First-principles data

Q: What does r²SCAN give for La2Au (space group No. 164) (same cell size and shape as La2Ir)?
A: The lowest optical phonon at the zone centre (negative if imaginary) is 42.02 cm⁻¹.

Task: estimate the GGA-PBEsol result for Au2SbAsS4 (space group No. 1) (biaxially strained by -1% in the (010) plane).
Answer: lowest optical phonon at the zone centre (negative if imaginary) 33.46 cm⁻¹

Q: What does MACE-MPA-0 (machine-learned potential) give for RbInSe (space group No. 63) (ε_[010] = -1%, uniaxial)?
A: The lowest optical phonon at the zone centre (negative if imaginary) is 32.20 cm⁻¹.

Task: estimate the MACE-MPA-0 (machine-learned potential) result for W3Ir5 (space group No. 38).
Answer: lowest optical phonon at the zone centre (negative if imaginary) 96.43 cm⁻¹